compound	space group	case	experimental value	method	remark	result
Ge2 La1 Ru2	#139	neutral vacant Ge site, at the Ge-rich extreme	-	DFT-r2SCAN	-	formation energy of the unrelaxed defect 4.63 eV; change in total magnetic moment 0.0 Bohr magnetons
Ba1 Ca1 Ga4 O8	#44	substitutional La on the Ca site	-	r²SCAN with HSE06 band edges	-	ε(+/0) − E$_{v}$ 4.89 eV; E$_{c}$ − ε(+/0) 0.04 eV
(100) Ba2 Bi1 La1 O6 surface	#12	terminated by 2 O, with LaBi beneath, from the bulk band edges	-	DFT-r2SCAN	-	electron affinity (EA) 2.70 eV
SrV4O10	P-1	(01-1) surface, ending in O (out of VO) over V (out of VO) and O	-	r²SCAN+U	-	magnetization integrated within the sphere around each topmost V atom 0.66 Bohr magnetons
Ag2SiTe3	P21/c	(001) surface, ending in Ag over Te, from the bulk band edges	-	r²SCAN+rVV10	-	electron affinity (EA) 4.13 eV
(1$\bar{1}$2) B4 O12 Sc3 Y1 surface	#2	terminated by 3 O, with O beneath	-	DFT-r2SCAN	-	occupied surface-state level above the bulk VBM 0.50 eV; directionally averaged tensile surface stress 1.5 N/m
15R-ZnS	R3m	Al on Zn's site, site 3a at 0 0 0.27	ZnS (phase not stated): defect level below the conduction band 180 meV (for Al, donor), defect level below the conduction band 0.1 eV (for Al, donor, Al on Zn site)	DFT-HSE06	further charges may be stable	ε(+/0) − E$_{v}$ 3.38 eV; E$_{c}$ − ε(+/0) 0.04 eV
KCuS	Pnma	interstitial S	-	r²SCAN+rVV10 with HSE06 band edges	further charges may be stable	unpaired-spin count for q = 0 0.00; unpaired-spin count for q = -1 1; unpaired-spin count for q = -2 0.00
Ca2 Hf1 O6 Zr1	#14	vacant Zr site	-	r²SCAN with HSE06 band edges	-	unpaired-spin count for q = +4 0.00; unpaired-spin count for q = +2 0.00; unpaired-spin count for q = +1 1; unpaired-spin count for q = 0 0.00; unpaired-spin count for q = -3 1; unpaired-spin count for q = -4 0.00
VWO4	I41md	(100) surface, ending in O over VWO2	-	r²SCAN+U	-	magnetization integrated within the sphere around each topmost V atom 1.52 Bohr magnetons
Ca1 O8 Te3	#15	vacant Te site, frac. coords [0.22, 0.09, 0.86], Wyckoff symbol 8f	-	r²SCAN with HSE06 band edges	further charges may be stable	emission FWHM at 300 K for electron capture in charge state -3 0.58 eV
Be1 Cd1 Te2	#122	vacant Te site	-	r²SCAN+rVV10 with HSE06 band edges	further charges may be stable	ZPL of the conduction-band-to-defect transition (initial charge state +2) 1.80 eV; Franck–Condon shift for electron capture at charge +2 0.86 eV; average vibrational quantum for electron capture by a centre of charge +2 10 meV; Huang–Rhys factor (lower bound) for electron capture in the +2 charge state 87.4; classical nonradiative multiphonon (NMP) barrier for electron capture in charge state +2 0.26 eV; emission peak energy for radiative electron capture in charge state +2 0.94 eV
2H-WS$_{2}$	-	substitutional N on the S site paired with substitutional Mo on the W site	-	DFT-HSE06	-	ε(0/-) − E$_{v}$ 0.23 eV; E$_{c}$ − ε(0/-) 1.28 eV
Ba1 O7 Si2 Zn2	#63	vacant Si site	-	DFT-HSE06	-	ε(2+/+) − E$_{v}$ 1.12 eV; E$_{c}$ − ε(2+/+) 4.15 eV; ε(+/0) − E$_{v}$ 1.70 eV; E$_{c}$ − ε(+/0) 3.57 eV; ε(0/2-) − E$_{v}$ 2.87 eV; E$_{c}$ − ε(0/2-) 2.40 eV
Fe5Si	P-3m1	(01-12) surface, ending in Fe5Si over Fe5Si	-	DFT-r2SCAN	-	magnetization integrated within the sphere around each topmost Fe atom 2.83 Bohr magnetons
Ga1 N1	-	N interstitial paired with substitutional B on the Ga site	-	DFT-r2SCAN	-	binding energy of the complex for (B$_{Ga}$-N$_{i}$)$^{3+}$ from B$_{Ga}^{+}$ + N$_{i}^{2+}$ (isolated defects minus complex) 1.58 eV; binding energy of the complex for (B$_{Ga}$-N$_{i}$)$^{2+}$ from B$_{Ga}^{0}$ + N$_{i}^{2+}$ (isolated defects minus complex) 1.36 eV; binding energy of the complex for (B$_{Ga}$-N$_{i}$)$^{+}$ from B$_{Ga}^{0}$ + N$_{i}^{+}$ (isolated defects minus complex) 0.97 eV; binding energy of the complex for (B$_{Ga}$-N$_{i}$)$^{0}$ from B$_{Ga}^{0}$ + N$_{i}^{0}$ (isolated defects minus complex) 1.46 eV; binding energy of the complex for (B$_{Ga}$-N$_{i}$)$^{-}$ from B$_{Ga}^{0}$ + N$_{i}^{-}$ (isolated defects minus complex) 1.60 eV
Cu2CdSn0.333Ge0.667Se4	I-42m	random alloy	-	DFT-r2SCAN	-	mixing enthalpy 1.9 meV per atom; interaction parameter Ω 0.067 eV per shared site; D$_{calc}$ 5.66 g/cc; departure of the cell volume from Vegard's law (positive if larger) 0.0 %
MgCdSe2	P-4m2	Mg vacancy	-	r²SCAN+rVV10 with HSE06 band edges	-	unpaired-spin count for q = +2 0.00; unpaired-spin count for q = -1 1; unpaired-spin count for q = -2 0.00
O1 Zn1	-	substitutional Si on the Zn site paired with substitutional In on the Zn site	-	PBE0	-	binding energy of the complex for (In$_{Zn}$-Si$_{Zn}$)$^{3+}$ from In$_{Zn}^{+}$ + Si$_{Zn}^{2+}$ (isolated defects minus complex) -0.94 eV
(10$\bar{1}$0) Pt1 Sc1 Sn1 surface	#190	Sc-terminated, with Sc and 2 Pt beneath	-	DFT-r2SCAN	-	surface energy 1.43 J m⁻²
Al2 Cu2 S3 Se1	#5	substitutional Nd on the Cu site, defect formation energy minimized over growth conditions	-	r²SCAN with HSE06 band edges	-	defect formation energy at the valence band maximum (q = +2) 0.67 eV; defect formation energy at the valence band maximum (q = +1) 2.24 eV; defect formation energy at the valence band maximum (q = 0) 4.20 eV; defect formation energy at the valence band maximum (q = -1) 6.97 eV; defect formation energy at the valence band maximum (q = -2) 9.88 eV; defect formation energy at the valence band maximum (q = -3) 13.17 eV
(100) Au1 Ca4 Sn3 surface	#123	terminated by half a plane of Ca, with AuSn$_{3}$ beneath	-	DFT-r2SCAN	-	directionally averaged tensile surface stress -0.1 N/m
MgZnTe2	I-42d	Zn on Mg's site, in the growth that favours it most	-	r²SCAN+rVV10 with HSE06 band edges	-	ΔH$_{f}$ (E$_{F}$ = E$_{VBM}$ + E$_{g}$/2) 0.03 eV
(001) β-FeB surface	-	FeB-terminated, with FeB beneath	-	DFT-r2SCAN	-	magnetization integrated within the sphere around each topmost Fe atom 2.31 Bohr magnetons